Computed values

HfGeO4 (I41/a); GGA-PBEsol; effective mass of electrons 0.74 m_e
wurtzite MgSe (P63mc, no. 186); WC; effective mass of electrons 0.19 m_e
rhombohedral Zr3Si3N8 (R3, no. 146); revTPSS; effective mass of electrons 0.97 m_e
InGa4N5 (R3m); GGA-PBE; effective mass of electrons 0.09 m_e
MgSnO3 (P4mm); PBE+D3(BJ); effective mass of electrons 0.21 m_e
monoclinic VCl2 (C2/m, no. 12); PBE+D3(BJ); effective mass of electrons 1.69 m_e
tetragonal Ba3HfTi2O9 (P4/mmm, no. 123), at a pressure of 9 GPa; SCAN; effective mass of electrons 0.65 m_e
orthorhombic GaCl2 (Pnna, no. 52), (001) in-plane biaxial strain of +1.5%; GGA-PBEsol; effective mass of electrons 1.04 m_e
orthorhombic BaPbHf2O6 (Pmm2, no. 25), uniaxial strain ∥ [001]: +1.6%; SCAN; effective mass of electrons 0.97 m_e
hexagonal LiZnSb, at a pressure of 6 GPa; r2SCAN+rVV10; effective mass of electrons 0.32 m_e
B3 AlP, (111) in-plane biaxial strain of +1.6%; GGA-PBE; effective mass of electrons 0.34 m_e
monoclinic YNbO4 (P2/c, no. 13); GGA-PBEsol; effective mass of electrons 1.79 m_e